Computed values

the reaction cyclo[C(CHCH)CCCHCH]* → cyclo[C(CHC)CCCHCH]* + H* on Ru(10-15) by rev-vdW-DF2 -> length of the breaking C-H bond in the transition state 1.69 Å, imaginary frequency of the transition state (magnitude, rigid slab) 815 1/cm, total net Bader charge of the adsorbed species in the TS geometry -1.33 e, ΔZPE‡ (forward) -0.13 eV
the reaction Ir(MeCp)(chd)* → Ir(cyclo[C(CH2)CHCHCHCH])(chd)* + H* on Ir(211), chd: 1,3-cyclohexadiene by rev-vdW-DF2 -> length of the breaking C-H bond in the transition state 1.48 Å, imaginary frequency of the transition state (magnitude, rigid slab) 833 1/cm, total net Bader charge of the adsorbed species in the TS geometry -0.22 e, ΔZPE‡ (forward) -0.17 eV
surface reaction CH3(a) → CH2(a) + H(a) on Rh(111) with CH3 preadsorbed at 6.0 nm⁻², in-plane cell area 1.01 nm² by rev-vdW-DF2 (remark: the search may have missed a lower arrangement of the layer) -> length of the breaking C-H bond in the transition state 1.67 Å, imaginary frequency of the transition state (magnitude, rigid slab) 670 1/cm, total net Bader charge of the adsorbed species in the TS geometry -0.19 e, ΔZPE‡ (forward) -0.08 eV
the reaction Co(Me-amd)* → Co(CH3NC(CH3)NCH2)* + H* on Co(0001), Me-amd: N,N'-dimethylacetamidinate by rev-vdW-DF2 -> length of the breaking C-H bond in the transition state 1.51 Å, imaginary frequency of the transition state (magnitude, rigid slab) 938 1/cm, total net Bader charge of the adsorbed species in the TS geometry -0.34 e, ΔZPE‡ (forward) -0.17 eV
the reaction CHCCH* + O* → CHCC* + OH* on Mo(321) by rev-vdW-DF2 -> length of the breaking C-H bond in the transition state 1.46 Å, d_TS(H-O), forming bond 1.20 Å, imaginary frequency of the transition state (magnitude, rigid slab) 1415 1/cm, total net Bader charge of the adsorbed species in the TS geometry -2.39 e, ΔZPE‡ (forward) -0.12 eV
scission of CH3CCH* into CH3CC* and H* on the (100) face of the δ phase of Ni2Si terminated by Ni (axes b < a < c) by rev-vdW-DF2 -> length of the breaking C-H bond in the transition state 1.88 Å, imaginary frequency of the transition state (magnitude, rigid slab) 546 1/cm, total net Bader charge of the adsorbed species in the TS geometry -1.02 e, ΔZPE‡ (forward) -0.16 eV
the reaction W((CH3)3CN)2* → W(CH3C(CH2)(CH3)N)((CH3)3CN)* + H* on Si-terminated tetragonal WSi2(112) by rev-vdW-DF2 -> length of the breaking C-H bond in the transition state 1.50 Å, imaginary frequency of the transition state (magnitude, rigid slab) 1331 1/cm, total net Bader charge of the adsorbed species in the TS geometry -0.89 e, ΔZPE‡ (forward) -0.18 eV
the reaction CH2CHNH2* → CHCHNH2* + H* on Al/Ni-terminated NiAl(110) by rev-vdW-DF2 -> length of the breaking C-H bond in the transition state 1.73 Å, imaginary frequency of the transition state (magnitude, rigid slab) 736 1/cm, total net Bader charge of the adsorbed species in the TS geometry -0.93 e, ΔZPE‡ (forward) -0.15 eV